When Ta_W (site 1 of 2) in Ti₃W₃Ir₂ (space group No. 25) (8.33% Ta) is calculated with DFT-PBEsol, the density of states within about 0.4 eV of the Fermi level is 0.710 states/eV per atom.
When TiC (space group No. 194) is calculated with DFT-r2SCAN, the density of states within about 0.4 eV of the Fermi level is 0.118 states/eV per atom.
We ran DFT-PBEsol on a neutral Hf vacancy in HfTi3C2N2 (space group Pmm2) (32-atom cell) and found that its density of states within about 0.4 eV of the Fermi level is 0.218 states/eV per atom.
We ran DFT-PBE on Nb₃TiN₄ (space group No. 187) and found that its density of states within about 0.4 eV of the Fermi level is 0.364 states/eV per atom.
When Sb_Si in orthorhombic PtSi (25% Sb) is calculated with DFT (LDA), the density of states within about 0.4 eV of the Fermi level is 0.303 states/eV per atom.
We ran SCAN on Ga substituting for Si (site 5 of 5) in Si5C3Ge2 (space group Cm) (20% Ga) and found that its density of states within about 0.4 eV of the Fermi level is 0.099 states/eV per atom.
When neutral V_Mo in WMoN₂ (space group No. 194) (32-atom cell) is calculated with DFT-PBEsol (remark: doubtful: the average over energy may be far from the value at the Fermi level itself, and can even change the other way), the density of states within about 0.4 eV of the Fermi level is 0.362 states/eV per atom.
We ran PBE+D3 on AuBe5-type LuCu₅ and found that its density of states within about 0.4 eV of the Fermi level is 0.485 states/eV per atom.